Task: estimate the GGA-PBEsol result for the lithium oxide Li2O [Fm-3m, cubic].
Answer: lowest ω_opt(Γ) (< 0 if imaginary) 450.6 1/cm, average lattice thermal conductivity at 300 K 20.79 W/m-K and directionally averaged lattice thermal conductivity at 300 K without isotope scattering 21.48 W/m-K

Q: What does HSE give for Z-phase TaCrN [P4/nmm]?
A: The lowest ω_opt(Γ) (< 0 if imaginary) is 114.1 1/cm.

Q: What does HSE give for VCu2 [Immm]?
A: The lowest ω_opt(Γ) (< 0 if imaginary) is 116.8 1/cm.

Q: What does PET-MAD-S 1.6 (machine-learned potential) give for ZrSn2 [I4/mcm] (on the lattice of NbSn2)?
A: The lowest ω_opt(Γ) (< 0 if imaginary) is 61.25 1/cm.

Q: What does HSE06+D3 give for the mercury platinum chloride HgPtCl6 [C2/m, monoclinic] ([001] axis strained uniaxially by -3%)?
A: The lowest ω_opt(Γ) (< 0 if imaginary) is 37.81 1/cm.

Task: estimate the GGA-PBEsol result for Mo5W4 [P-3m1].
Answer: lowest ω_opt(Γ) (< 0 if imaginary) 119.2 1/cm, phonon contribution to the basal-plane electrical resistivity at 300 K 6.160 μΩ-cm, phonon contribution to the c-axis resistivity at 300 K 5.984 μΩ-cm, electron-phonon coupling constant λ 0.345 and electron mean free path (EMFP) at 300 K 13.90 nm

Q: What does r²SCAN give for RbRaF6 [Pm-3] (-2% uniaxial strain along [001])?
A: The lowest ω_opt(Γ) (< 0 if imaginary) is 70.56 1/cm.

Q: What does BLYP give for the hafnium zirconium arsenide Hf2Zr2As [P-3m1, trigonal]?
A: The lowest ω_opt(Γ) (< 0 if imaginary) is 59.30 1/cm.

Task: estimate the PET-OMat-S (machine-learned potential) result for Ba2IN2 [C2/c, monoclinic] (using the Ba2N2Br cell parameters).
Answer: lowest ω_opt(Γ) (< 0 if imaginary) 58.59 1/cm

Q: What does r²SCAN give for the hafnium germanide HfGe2 [Cmcm, orthorhombic] ([001] axis strained uniaxially by +1%)?
A: The lowest ω_opt(Γ) (< 0 if imaginary) is 70.99 1/cm.

Task: estimate the r²SCAN result for TiCrNiAl intermetallic [F-43m, cubic] (under uniaxial strain of +2.4% in the [001] direction, other dimensions fixed).
Answer: lowest ω_opt(Γ) (< 0 if imaginary) 130.9 1/cm

Task: estimate the PET-MAD-S 1.6 (machine-learned potential) result for AsCa2Cd2ClS2 [Imm2, orthorhombic].
Answer: lowest ω_opt(Γ) (< 0 if imaginary) -28.66 1/cm

Task: estimate the r²SCAN result for Cl2HfI4Rb2 [C2/m, monoclinic].
Answer: lowest ω_opt(Γ) (< 0 if imaginary) 11.07 1/cm, average electronic part of the relative permittivity 3.518 and static refractive index n(0) averaged over directions 1.876

Task: estimate the HSE result for Ba2NbS2Se2 [I4/mmm, tetragonal].
Answer: lowest ω_opt(Γ) (< 0 if imaginary) 60.02 1/cm

Q: What does GGA-PBEsol give for Be4Se2Te3Zn [I-4m2, tetragonal]?
A: The lowest ω_opt(Γ) (< 0 if imaginary) is 53.33 1/cm.

Q: What does GGA-PBEsol give for Al5As4InSb2 [P3m1, trigonal]?
A: The lowest ω_opt(Γ) (< 0 if imaginary) is 26.45 1/cm.

Q: What does r²SCAN give for WNi3Mg2 intermetallic [P4/mmm, tetragonal]?
A: The lowest ω_opt(Γ) (< 0 if imaginary) is 95.49 1/cm.

Task: estimate the HSE result for AgAuSn intermetallic [I4mm, tetragonal].
Answer: lowest ω_opt(Γ) (< 0 if imaginary) 68.76 1/cm

Task: estimate the SevenNet-l3i5 (machine-learned potential) result for the lead selenide Pb5Se7 [C2/m, monoclinic] (using the Sn5Se7 cell parameters).
Answer: lowest ω_opt(Γ) (< 0 if imaginary) -31.39 1/cm

Task: estimate the r²SCAN result for Nb5Pb3 intermetallic [Cmmm, orthorhombic].
Answer: lowest ω_opt(Γ) (< 0 if imaginary) 61.02 1/cm

Q: What does r2SCAN+D3(BJ)-ATM give for the thallium niobium oxide TlNbO4 [Pnc2, orthorhombic]?
A: The lowest ω_opt(Γ) (< 0 if imaginary) is 89.00 1/cm, the average electronic part of the relative permittivity is 5.756 and the static refractive index n(0) averaged over directions is 2.399.

Task: estimate the GGA-PBEsol result for AgCuZnSiTe4 [I-4].
Answer: lowest ω_opt(Γ) (< 0 if imaginary) 41.44 1/cm, average lattice thermal conductivity at 300 K 3.469 W/m-K, κ_lat ⊥ c at 300 K 3.680 W/m-K, κL along the c axis at 300 K 3.046 W/m-K and directionally averaged lattice thermal conductivity at 300 K without isotope scattering 3.520 W/m-K

Task: estimate the EAM (force field) result for TaAu5 intermetallic [C2/m, monoclinic] (remark: doubtful: it relaxed to a cell whose proportions differ from the given one's by over 8%).
Answer: lowest ω_opt(Γ) (< 0 if imaginary) 17.42 1/cm

Q: What does SevenNet-0 (machine-learned potential) give for AlN3PSb3 [P3m1, trigonal] (remark: doubtful: it relaxed to a cell whose proportions differ from the given one's by over 8%)?
A: The lowest ω_opt(Γ) (< 0 if imaginary) is -173.0 1/cm.

Q: What does r²SCAN give for Zr2Sn intermetallic [Cmmm, orthorhombic]?
A: The lowest ω_opt(Γ) (< 0 if imaginary) is 94.32 1/cm.

Q: What does r2SCAN+D3(BJ) give for AuLuSTe [R-3m, rhombohedral]?
A: The lowest ω_opt(Γ) (< 0 if imaginary) is 22.84 1/cm.

Task: estimate the GGA-PBEsol result for wolframite-type InO4V [P2/c, monoclinic] (external pressure of 3 GPa).
Answer: lowest ω_opt(Γ) (< 0 if imaginary) 80.26 1/cm, average electronic part of the relative permittivity 6.902 and static refractive index n(0) averaged over directions 2.627

Q: What does r²SCAN give for Al3Ca3CoCu2Sr3 [Cm, monoclinic] (external pressure of 1 GPa)?
A: The lowest ω_opt(Γ) (< 0 if imaginary) is 70.88 1/cm.

Task: estimate the EAM (force field) result for Mo2Ag2Cu intermetallic [I4mm, tetragonal] ([001] axis strained uniaxially by +2.4%) (remark: doubtful: it relaxed to a cell whose proportions differ from the given one's by over 8%).
Answer: lowest ω_opt(Γ) (< 0 if imaginary) 67.81 1/cm

Q: What does r2SCAN+D4 give for the calcium zinc oxide Ca2ZnO3 [P-3m1, trigonal]?
A: The lowest ω_opt(Γ) (< 0 if imaginary) is 87.91 1/cm, the average electronic part of the relative permittivity is 3.924, the static refractive index n(0) averaged over directions is 1.981 and the optical anisotropy Δn (ne − no) is -0.040.

Q: What does HSE give for CdS4Se2Zn5 [P3m1, trigonal] (under +1.12% shear between [11-20] and [1-100])?
A: The lowest ω_opt(Γ) (< 0 if imaginary) is 30.96 1/cm.

Q: What does HISS give for InZr3 [I4/mmm]?
A: The lowest ω_opt(Γ) (< 0 if imaginary) is 122.2 1/cm.